Task: estimate the r2SCAN+D4 result for the (001) face of V2O5 (space group Pnma).
Answer: specific surface energy 0.18 J m⁻²

Q: What does DFT (r2SCAN) give for SrLa3MgAlO8 (space group Amm2) (remark: without LO-TO splitting)?
A: The highest phonon wavenumber at q = 0 (without LO–TO splitting) is 738 cm-1.

Q: What does r2SCAN+rVV10 give for the (100) face of Ga3Tc(NO2)4(NO3)16 (space group I-4) (remark: perhaps lowered by a distortion)?
A: The specific surface energy is 0.22 J m⁻².

Q: What does DFT (r2SCAN) give for MgZn4Se5 (space group I-4)?
A: The V/N is 23.4 Å³ per atom.